Simulation summary

reaction Si3H8* + Cl* → SiH3SiH2SiH2* + HCl* on Ru/Si-terminated CsCl-type RuSi(110) precovered with 7.2 Cl per nm², supercell area of 0.97 nm²
functional: RPBE//rev-vdW-DF2
remark: an adsorbed state may be short-lived; the surface itself rearranges; the layer rearranges into a higher form than its reference, and a lower one may exist; the barrier may be too high, as the path starts above the reactants' lowest state; the barrier may be too low, as DFT didn't follow the whole path
E_TS − E(separately adsorbed products): 1.08 eV

surface reaction HI_ad → H_ad + I_ad on Ir(111) in the presence of 7.8 preadsorbed Cl per nm², supercell area of 1.03 nm²
functional: RPBE//rev-vdW-DF2
remark: the layer rearranges into a higher form than its reference, and a lower one may exist; the search may have missed a lower arrangement of the layer
E_TS − E(separately adsorbed products): 0.96 eV

AlH(CH3)2(a) → AlH(CH3)(a) + CH3(a) on Al-terminated RuAl(100) with 1.9 adsorbed PF3 per nm², supercell area of 1.07 nm²
functional: r2SCAN+rVV10//rev-vdW-DF2
remark: the same calculation in rev-vdW-DF2 missed its lab check on clean surfaces' barriers
E_TS − E(separately adsorbed products): 0.27 eV
transition-state energy relative to the gas-phase reactant: -1.49 eV
ΔE_TS relative to the clean surface (gas-phase reference for both): -0.07 eV

HF(ads) → F(ads) + H(ads) on Rh(111) with 11.9 F atoms per nm² preadsorbed, supercell area of 1.01 nm²
functional: r2SCAN+rVV10//rev-vdW-DF2
remark: the same calculation in rev-vdW-DF2 missed its lab check on clean surfaces' barriers; the barrier may be too high, as the path starts above the reactants' lowest state; a lower path, on which other bonds change too, may exist; only an estimate, as no saddle converged; the slab's lower magnetic state isn't used
E_TS − E(separately adsorbed products): 0.27 eV
transition-state energy relative to the gas-phase reactant: 1.64 eV

reaction CH4* → CH3* + H* on Si-terminated IrSi(011) (axes b < a < c) precovered with 8.9 CH3 per nm², supercell area of 1.57 nm²
functional: optB88-vdW//rev-vdW-DF2
remark: the same calculation in rev-vdW-DF2 missed its lab check on clean surfaces' barriers; the layer has a lower arrangement that the search missed; counts from the reactant's rearranged layer; the top may be too high, as its layer is in a higher form than the reactant's
E_TS − E(separately adsorbed products): 1.37 eV
transition-state energy relative to the gas-phase reactant: 1.84 eV
ΔE_TS relative to the clean surface (gas-phase reference for both): 0.81 eV

SiH3CH3* → CH3* + SiH3* on tetragonal MoSi2(112) (Si-terminated) with 8.1 Cl/nm² preadsorbed, supercell area of 1.24 nm²
functional: r2SCAN+rVV10//rev-vdW-DF2
remark: the same calculation in rev-vdW-DF2 missed its lab check on clean surfaces' barriers; the surface itself rearranges; the layer rearranges into a higher form than its reference, and a lower one may exist; the layer has a lower arrangement that the search missed; may include a further rebuilding of the surface
E_TS − E(separately adsorbed products): 1.57 eV

the reaction SiH2I2* → SiH2I* + I* on Si-terminated TaSi2(10-12) precovered with 11.8 Si per nm², 1.53 nm² cell
functional: RPBE//rev-vdW-DF2
E_TS − E(separately adsorbed products): 1.98 eV
transition-state energy relative to the gas-phase reactant: 0.96 eV

the reaction Si3H8* → SiH3SiH2* + SiH3* on Ni/Si-terminated NiSi(111) precovered with 1.3 iPr-amd per nm², 1.54 nm² cell, iPr-amd: N,N'-diisopropylacetamidinate
functional: RPBE//rev-vdW-DF2
remark: the layer rearranges into a higher form than its reference, and a lower one may exist
E_TS − E(separately adsorbed products): 2.34 eV
transition-state energy relative to the gas-phase reactant: 2.17 eV

the reaction Ru(chd)(CO)3* → Ru(cyclo[CH2CHCHCHCHCH])(CO)3* + H* on Ru(10-15) precovered with 5.9 CO per nm², 1.69 nm² cell, chd: 1,3-cyclohexadiene
functional: RPBE//rev-vdW-DF2
remark: an adsorbate's ring lies on the surface, and has nearly left its metal; an adsorbed state may be short-lived; the barrier may be far too high, as the path may not begin at the reactant's lowest pose
E_TS − E(separately adsorbed products): 2.57 eV

reaction SiH2Cl2* → SiHCl2* + H* on Ni-terminated δ-Ni2Si(100) (axes b < a < c) precovered with 2.9 PF3 per nm², supercell area of 1.05 nm²
functional: rev-vdW-DF2
remark: this method missed its lab check on clean surfaces' barriers; the layer rearranges into a higher form than its reference, and a lower one may exist
E_TS − E(separately adsorbed products): 0.45 eV
transition-state energy relative to the gas-phase reactant: -1.45 eV
ΔE_TS relative to the clean surface (gas-phase reference for both): 0.35 eV

elementary step CoCl2* → CoCl* + Cl* on CoAl(110) (Al/Co termination, Co precoverage 17.6 nm⁻²), supercell area of 0.91 nm²
functional: rev-vdW-DF2
remark: this method missed its lab check on clean surfaces' barriers; an adsorbed state may be short-lived; the barrier may be too high, as the path starts above the reactants' lowest state
E_TS − E(separately adsorbed products): 0.55 eV

dissociation of adsorbed CHCCHCC into adsorbed CHCC and CHC on mixed Al/Ir-terminated IrAl(110) precovered with 15.6 aluminum atoms per nm², supercell area of 1.02 nm²
functional: rev-vdW-DF2
remark: this method missed its lab check on clean surfaces' barriers; the surface itself rearranges; the barrier may be too high, as the path starts above the reactants' lowest state; the products may have a lower form, or attract
E_TS − E(separately adsorbed products): 0.61 eV

surface step SiH3CH3* → CH3* + SiH3* on Si-terminated C54-TiSi2(111) with a preadsorbed I coverage of 5.9 nm⁻², supercell area of 1.36 nm²
functional: optB88-vdW//rev-vdW-DF2
remark: the same calculation in rev-vdW-DF2 missed its lab check on clean surfaces' barriers; the surface itself rearranges; the layer has a lower arrangement that the search missed; DFT didn't follow the whole path
E_TS − E(separately adsorbed products): 1.53 eV

Si3H8* → SiH3SiHSiH3* + H* on Si-terminated PtSi(011) (b < a < c) with 5.1 F nm⁻² preadsorbed, supercell area of 1.58 nm²
functional: rev-vdW-DF2
remark: this method missed its lab check on clean surfaces' barriers
E_TS − E(separately adsorbed products): 0.35 eV

reaction H2* + Cl* → HCl* + H* on Al-terminated Al3Ta(110) precovered with 8.6 Cl per nm², supercell area of 1.4 nm²
functional: r2SCAN+rVV10//rev-vdW-DF2
remark: the same calculation in rev-vdW-DF2 missed its lab check on clean surfaces' barriers; the surface itself rearranges; the layer rearranges into a lower form than its reference; the layer has a lower arrangement that the search missed; may include a further rebuilding of the surface
E_TS − E(separately adsorbed products): 1.61 eV

surface reaction Si2H6* + Cl* ⟶ SiH3SiH2* + HCl* over Si-terminated Mo3Si(110) with 8.9 nm⁻² of preadsorbed Cl, supercell area of 1.35 nm²
functional: optB88-vdW//rev-vdW-DF2
remark: the same calculation in rev-vdW-DF2 missed its lab check on clean surfaces' barriers; the layer rearranges into a higher form than its reference, and a lower one may exist; the barrier may be too high, as the path starts above the reactants' lowest state; the surface itself rearranges
E_TS − E(separately adsorbed products): 1.21 eV

the reaction BH3* + I* → BH2* + HI* on Mo(321) precovered with 6.3 I per nm², 1.11 nm² cell
functional: r2SCAN+rVV10//rev-vdW-DF2
remark: the same calculation in rev-vdW-DF2 missed its lab check on clean surfaces' barriers; an adsorbed state may be short-lived; the barrier may be too high, as the path starts above the reactants' lowest state; the layer rearranges into a higher form than its reference, and a lower one may exist
E_TS − E(separately adsorbed products): 1.02 eV

SiH3SiH2SiH2–H bond-breaking step Si3H8* → SiH3SiH2SiH2* + H* on Si-terminated NbSi2(10-12) with 7.8 CH3O nm⁻² preadsorbed, supercell area of 1.53 nm²
functional: RPBE//rev-vdW-DF2
remark: the surface itself rearranges; the layer rearranges into a higher form than its reference, and a lower one may exist; the barrier may be too high, as the path starts above the reactants' lowest state
E_TS − E(separately adsorbed products): 1.21 eV

decomposition of AlH(CH3)2* to Al(CH3)2* + H* over aluminum-terminated Al3Ti(110) with preadsorbed fluorine (15.0 atoms/nm²), supercell area of 1.4 nm²
functional: RPBE//rev-vdW-DF2
remark: the surface itself rearranges; the layer has a lower arrangement that the search missed; the saddle has no imaginary mode on a rigid slab; may include a further rebuilding of the surface
E_TS − E(separately adsorbed products): 1.77 eV

surface reaction SiH2Cl2* → SiH2Cl* + Cl* over CoSi(100) (Co/Si termination) at an acac coverage of 2.6 per nm², 1.56 nm² cell, acac: acetylacetonate
functional: r2SCAN+rVV10//rev-vdW-DF2
remark: the same calculation in rev-vdW-DF2 missed its lab check on clean surfaces' barriers; the barrier may be too low, as DFT didn't follow the whole path; the slab's lower magnetic state isn't used
E_TS − E(separately adsorbed products): 1.45 eV
transition-state energy relative to the gas-phase reactant: 0.25 eV

SiH2Cl2* dissociation to SiH2Cl* + Cl* over Si-precovered, Si-terminated tetragonal WSi2(112) (14.5 adatoms/nm²), supercell area of 1.24 nm²
functional: rev-vdW-DF2
remark: this method missed its lab check on clean surfaces' barriers; the surface itself rearranges; the layer rearranges into a lower form than its reference; the search may have missed a lower arrangement of the layer
E_TS − E(separately adsorbed products): 1.83 eV

reaction HCl* → Cl* + H* on Si-terminated MnP-type RhSi(011) (axes b < a < c) precovered with 8.8 Cl per nm², supercell area of 1.58 nm²
functional: RPBE//rev-vdW-DF2
remark: the saddle has no imaginary mode on a rigid slab
E_TS − E(separately adsorbed products): 0.97 eV

the reaction Si3H8* → SiH3SiHSiH3* + H* on Si-terminated CoSi2(111) precovered with 1.3 iPr-amd per nm², 1.49 nm² cell, iPr-amd: N,N'-diisopropylacetamidinate
functional: RPBE//rev-vdW-DF2
remark: an adsorbed state may be short-lived
E_TS − E(separately adsorbed products): 1.57 eV

the reaction Si2H6* → SiH3SiH2* + H* on Si-terminated NiSi2(111) precovered with 1.7 PF3 per nm², 1.15 nm² cell
functional: RPBE//rev-vdW-DF2
remark: an adsorbed state may be short-lived
E_TS − E(separately adsorbed products): 1.47 eV